DFT results

[r2SCAN+rVV10] (100) silicon with a 2×1 dimer reconstruction and every dimer atom singly Cl-terminated, etch step (*Si)2(*SiCl)SiCl + HCl(g) → (*Si)2SiCl2 + *SiHCl (HCl breaking the Si-Si dimer bond; doped with As; As in place of a subsurface Si, two bonds from the site), A_cell = 1.18 nm² (remark: a state is metallic, and so sensitive to the k-mesh): Si-Cl distance at the transition state (a bond that the reaction forms) = 3.09 Å, Si-H distance at the transition state (a bond that the reaction forms) = 1.75 Å, chlorine–hydrogen separation in the transition state for the bond that breaks = 1.80 angstrom, TS bond distance of the Si–Si bond cleaved in the reaction = 2.95 angstrom, lower bound on the magnitude of the TS imaginary frequency = 734 cm^-1